With DFT-PBEsol, we obtain for ScPd5H3 in Amm2, No. 38 a calculated electronic band gap of 0.00 eV. Calculations on AlNH2 in P3m1, No. 156 with DFT-HSE06 yield a calculated electronic band gap of 5.83 eV. With DFT-r2SCAN, we obtain for Th2Pb in I4/mmm, No. 139 a calculated electronic band gap of 0.00 eV. With vdW-DF3-opt2, we obtain for Na2CuAlP2 in Ibam, No. 72 a calculated electronic band gap of 1.23 eV. With DFT-HSE06, we obtain for Sc3Ga3Al2O12 in Ia-3d, No. 230 a calculated electronic band gap of 5.79 eV. With DFT-HSE06, we obtain for titanium nitride fluoride (TiNF) in I41md, No. 109 a calculated electronic band gap of 3.03 eV. With DFT-HSE06, we obtain for SrCu2O2 in I41/amd a calculated electronic band gap of 3.12 eV. As measured, it has a band gap of 3.3 eV (tetragonal, direct). Calculations on lithium sodium carbonate (NaLiCO3) in P-6c2, No. 188 with HSE06+D3 yield a calculated electronic band gap of 6.02 eV.